First-principles data

[r2SCAN+rVV10] hydroxylated α-Al2O3(0001), with 15.3 bridging OH per nm², band of the bend of OH bonded to two Al (the 3rd highest in wavenumber of 7 such; one mode per cell) at the reacting site before the step O-H* + (O)2MoF4* → (O)3MoF3* + HF (earlier: MoF6 binds at O-H and loses F as HF, then the grafted group loses F as HF to another O-H), 1.4 nm² cell (remark: such values missed their lab check in r2SCAN+rVV10): harmonic wavenumber = 898 1/cm
[PBEsol] SiO2 (amorphous, surface OH: 4.1 nm⁻²), band of the Si-O stretch of OH bonded to Si (mixed with the bend of OH bonded to Si; motion of the slab's own bonds; one mode per cell) at the reacting site after the step O-H* + (O)2MoCl3* → (O)3MoCl2* + HCl (earlier: MoCl5 binds at O-H and loses Cl as HCl, then the grafted group loses Cl as HCl to another O-H), 1.5 nm² surface cell (remark: such values missed their lab check in r2SCAN+rVV10; one small patch, and a learned potential made the glass; the product may have lower forms): harmonic wavenumber = 1025 1/cm
[HSE06 at r2SCAN's lattice] zinc-blende InP (F-43m), Be on In's site next to P on In's site, charge -1, Cs symmetry, local vibrational mode: the 3rd highest of 13 found about its light atoms (remark: further local modes may be missing; the cell may be too small): ω_harm (64-site cell, 1 k-point) = 461 1/cm
[PBEsol] dimerized Si(100)-(2×1) slab with one Si–OH and one Si–H bond per dimer (all Si–OH on the same side of the row), band of the antisymmetric Mo-O stretch of O bonded to Mo and Si (mixed with the Si-O stretch of O bonded to Mo and Si; one mode per cell) at the reacting site after the step O-H* + O-MoO2Cl* → (O)2MoO2* + HCl (earlier: MoO2Cl2 binds at O-H and loses Cl as HCl), 1.2 nm² surface cell (remark: the product may have lower forms): harmonic wavenumber = 623 1/cm
[PBEsol] pristine Ru(0001), band of the wag of CH2 bonded to C and three Ru (one mode per cell) at the reacting site before the step ZnEt* → Zn* + Et* (earlier: ZnEt2 dissociates at its bond to Et), 1.0 nm² surface cell (remark: such values missed their lab check in r2SCAN+rVV10): harmonic wavenumber = 1433 1/cm
[PBEsol] amorphous Si3N4 with 4.3 NH2 and 4.3 NH per nm², band of the antisymmetric Si-C stretch of CH3 bonded to Si (mixed with the antisymmetric Si-N stretch of N bonded to three Si; the higher in wavenumber of 2 such; one mode per cell) at the reacting site after the step N-H* + SiMe3(NMe2) → N-SiMe3* + HNMe2, 1.2 nm² cell (remark: such values missed their lab check in r2SCAN+rVV10; one small patch, and a learned potential made the glass; the product may have lower forms; less sure, as it couples to atoms that were held): harmonic wavenumber = 706 1/cm
[PBEsol] hydroxylated m-HfO2(-111) surface (OH coverage: 2.3 nm⁻² terminal, 2.3 nm⁻² bridging), band of the bend of OH bonded to two Hf (the lower in wavenumber of 2 such; 2 modes per cell) at the reacting site before the step O-H* + Si2Cl6 → O-Si(SiCl3)Cl2* + HCl (SiCl3 = trichlorosilyl), 1.3 nm² surface cell (remark: such values missed their lab check in r2SCAN+rVV10): harmonic freq. (intensity-weighted avg.) = 1015 1/cm
[PBEsol at r2SCAN's lattice] fluorite calcium difluoride, F_i-O_F pair, charge -1, C3v symmetry, local vibrational mode: the highest of 3, shared by the defect's O and F: harmonic wavenumber = 479 1/cm
[r2SCAN] bixbyite indium sesquioxide (Ia-3, No. 206), O_i-Hf_In pair, charge -1, C1 symmetry, local vibrational mode: the 5th highest of 5, mostly of atoms other than the defect's O (remark: its lab check passed, but had no case like this; may lie within the host's longitudinal optical band): harmonic wavenumber = 637 1/cm, harmonic wavenumber after ¹⁶O → ¹⁸O isotopic substitution of the defect's oxygen = 635 1/cm
[rev-vdW-DF2] InGaZnO4 (amorphous, surface OH: 6.9 nm⁻²), band of the antisymmetric Zn-O stretch of O bonded to Hf and two Zn (one mode per cell) at the reacting site before the step O-H* + O-HfCl3* → (O)2HfCl2* + HCl (earlier: HfCl4 binds at O-H and loses Cl as HCl), 1.2 nm² surface cell (remark: such values missed their lab check in r2SCAN+rVV10; one small patch, and a learned potential made the glass; less sure, as it couples to atoms that were held): harmonic wavenumber = 439 1/cm
[rev-vdW-DF2] hydroxylated hexagonal La2O3(0001) surface with 10.0 OH/nm², band of the Hf-O stretch of OH bonded to Hf and La (one mode per cell) at the reacting site after the step O-H* + O-HfCl3* → (O)2HfCl2* + HCl (earlier: HfCl4 binds at O-H and loses Cl as HCl), 1.2 nm² surface cell (remark: such values missed their lab check in r2SCAN+rVV10; one of several forms of this termination; the product may have lower forms): harmonic wavenumber = 432 1/cm
[HSE06 at r2SCAN's lattice] ZB gallium(III) arsenide, Li_i-C_As pair, charge 0, C3v symmetry, local vibrational mode: the highest of 4, mainly a stretch of Ga-C: ω_harm (64-site cell, 1 k-point) = 537 1/cm